Simulation summary

ZnO (space group P6_3mc, hexagonal), interstitial H at the threading screw (c-type) dislocation, b = [0001], u = [0001], lowest-energy core of those found, linear defect density 1/(10.4 Å) / r2SCAN / distance between H and its closest neighboring atom at the core, charge +1: 1.03 angstrom / Löwdin Q(H), core site, charge state +1: 0.34 e / lowest-energy site to core center distance (q = +1): 0.2 angstrom / excess Voronoi volume of its most stable site in the clean dislocation core, for charge state +1: 1.8 %
AlAs (space group F-43m, cubic), H_i at the Al-terminated core of the 30° Shockley partial, Burgers vector 1/6⟨112⟩, line along ⟨110⟩, glide plane (111), core structure: glide set, with its core atoms paired along the line, one defect per 16.1 Å of line / r2SCAN / nearest-neighbor distance of H in bulk, q = -1: 1.85 angstrom / Lowdin charge of H, bulk defect in charge state -1: -0.24 e